Compound & Symmetry & Method & Remark & Magnetic moment per atom [μB/atom] \\
\hline
GaHfTaN4 (gallium hafnium tantalum nitride) & P41 & r2SCAN & - & 0.0 \\
H2Sb2SiTi5 & I4/mcm & r2SCAN & the magnetic order is undecided & 0.1 \\
Fe6C & C2/m & r2SCAN & - & 2.1 \\
RbTlO2 & I-42d & r2SCAN & - & 0.0 \\
In4Si & P-3 & r2SCAN & - & 0.0 \\
In2WO5(O2) & Pna21 & r2SCAN+rVV10 & - & 0.0 \\
Al3K3Mn5O18Sb & P1 & r2SCAN+rVV10 & the magnetic order is undecided & 0.3 \\
MnFeSi5 (manganese iron silicide) & P4/nmm & r2SCAN & - & 0.0 \\